formula & system & theory & remark & result \\
\hline
amorphous Ga-Zn-O with Ga:Zn = 1:5 & O atom (bonded to 4 Zn; 3.88 Å from the defect) at interstitial H (charge +1; as a hydroxyl; nearest metals Zn at 2.5 Å, Ga at 2.5 Å, Zn at 2.5 Å, Zn at 2.6 Å and Zn at 2.7 Å) & HSE06 on r²SCAN geometries & such values missed their lab check; a learned potential made the glass & ¹⁷O C_Q -1.76 MHz \\
bare anatase TiO2(101) & ordered monolayer of the carboxylic acid C12H24O3 (R-COOH → RCOO* + H*, R = 11-hydroxyundecyl, H* on a surface anion) & optB88-vdW on rev-vdW-DF2 geometries & not checked against measurements; a small difference, which magnifies errors & incremental reaction energy per added molecule (2.58 → 3.45 nm⁻², negative if exothermic) -2.5 eV; incremental reaction energy per added molecule (3.45 → 5.17 nm⁻², negative if exothermic) -2.9 eV \\